| formula | symmetry | case | method | remark | change in relaxed work of separation per Pd atom (bulk-to-surface segregation energy, negative if embrittling) [eV] | relaxed (W_sep − W_sep,pure)/W_sep,pure [%] | Griffith work of fracture after relaxation (both fracture surfaces together) [J/m^2] |
|---|---|---|---|---|---|---|---|
| molybdenum disilicide | #139 | (001) cleavage with Pd replacing Mo atoms at the fracture plane, C11b-type structure, Pd coverage 2.44 nm⁻² (1 per 4 in-plane primitive cells), neutral supercell, cut across a 1.33 Å interplanar gap, both faces Si-terminated | r²SCAN | not checked against measurements; may depend on the slab's thickness | -2.00 | -15.9 | 4.14 |